Computed values

* an interstitial N2 molecule in amorphous In-Zn oxide (In:Zn = 1:3), mean over sites beside voids: hybrid DFT (HSE06) (remark: a learned potential made the glass; not checked against measurements; a lower hop is often missed; one hop doesn't show how mobile it is; the sites that gave a value needn't be typical) minimum energy barrier for one N₂ hop to another site at charge 0 1.46 eV
* the gas-phase protolysis AlH(CH3)Cl + HCl → AlHCl2 + CH4: transition-state theory with Eckart tunneling on ωB97M-V//ωB97X-D3(BJ) (remark: this method missed its lab check on rates) log₁₀ reaction probability per collision (100 °C, high-pressure limit) -5.7, log₁₀ reaction probability per collision (200 °C, high-pressure limit) -5.4, log₁₀ reaction probability per collision (300 °C, high-pressure limit) -5.1, log₁₀ reaction probability per collision (400 °C, high-pressure limit) -4.9
* bare monoclinic ZrO2(-111), ordered monolayer of the phosphonic acid C11H26NO3P (R-PO(OH)2 → RPO3H* + H*, R = 11-aminoundecyl, H* on a surface anion), 2.25 molecules per nm², 1 per cell: optB88-vdW on rev-vdW-DF2 geometries (remark: not checked against measurements; protons moved, so the layer isn't quite the equation's product) SAM formation energy per molecule vs the unfunctionalized surface and gas-phase precursor (negative if exothermic) -4.64 eV
* reactant complex of the gas-phase ligand exchange MoO2(acac)2 + SiH2Cl2 → MoO2(acac)Cl + SiH2ClOC(CH3)(CHC(CH3)(O)), singlet; acac: acetylacetonate: r2SCAN-D4//ωB97X-D3(BJ) (remark: not checked against measurements) ΔH_298 with respect to the isolated reactants -26.2 kJ/mol